Simulation summary

formula  space group  theory  remark  result
Bi2WO6 (bismuth tungstate)  P42/mnm, #136  r2SCAN  -  electron density of states mass 1.1 m_e; effective density of conduction states at 300 K 2.9e+19 per cm³; distance to the next conduction band 0.00 eV; hole mass 0.54 m_e; hole density of states mass 0.84 m_e; effective density of valence states at 300 K 1.9e+19 per cm³
Ti2Ta2Mo3  C2/m, #12  r2SCAN  -  elastic constant (C46) -19.0 GPa
BaMg3Ga2  Immm, #71  r2SCAN  -  field gradient Vzz (Ba) 7.96 ×10²¹ V/m²; field gradient's asymmetry (Ba) 0.53; quadrupole coupling size (Ba) 45.4 MHz; highest NQR line (Ba) 23.7 MHz
Re6CoPd  P-6m2  r2SCAN  -  wavelength (dip in reflectance) 600 nm; reflectance (dip in reflectance) 55 %
SrAlSb2  C2/c, #15  r2SCAN+rVV10  -  distance to the next valence band 0.00 eV
BaFe4Ti2O11  C2/c, #15  r2SCAN+U shifted to the HSE06 gap  -  refractive index at long wavelengths 2.29; electronic permittivity 5.24; refractive index at 589 nm 2.41; birefringence at long wavelengths 0.163; birefringence at 589 nm 0.186; Abbe number 14
NiGe (nickel germanide)  P63/mmc, #194  r2SCAN  -  states at the Fermi level per eV per atom of its element (Ni 3d) 0.46; states at the Fermi level per eV per atom of its element (Ge 4s) 0.048; states at the Fermi level per eV per atom of its element (Ge 4p) 0.34
CsTl(SeH)2  I4/m  r2SCAN+rVV10 shifted to the HSE06 gap  -  calculated onset above band gap 0.29 eV; onset of direct absorption at 10 per μm 3.38 eV; direct absorption at 589 nm 0.00 per μm; efficiency of an ideal solar cell 0.5 μm thick by direct absorption 7.0 %
C12H8FeN10  C2/m  r2SCAN+rVV10  -  mean Bader basin volume (Fe) 7.6 Å³; mean Bader basin volume (C) 10.1 Å³; mean Bader basin volume (N) 15.4 Å³; mean Bader basin volume (H) 5.9 Å³
Sc4PdCu3  P4/mmm  r2SCAN  metallic, and in good metals electrons carry most of the heat  bulk over shear modulus 2.39; longitudinal sound speed 5.24 km/s; transverse sound speed 2.72 km/s; mean sound speed 3.04 km/s; Debye temperature 351 K; minimum lattice thermal conductivity 0.89 W/(m K)
Cr2ZrSbO8  Cmmm, #65  r2SCAN+U  -  quadrupole coupling size (Zr) 43.9 MHz; highest NQR line (Zr) 13.0 MHz; field gradient Vzz (Sb) 1.03 ×10²¹ V/m²; field gradient's asymmetry (Sb) 0.96; quadrupole coupling size (Sb) 13.6 MHz; highest NQR line (Sb) 3.61 MHz
Mg3NiIn  Pmma  r2SCAN  -  colour CIELAB (L*) 87; colour CIELAB (a*) -1; colour CIELAB (b*) -3; colour CIELAB (C*) 3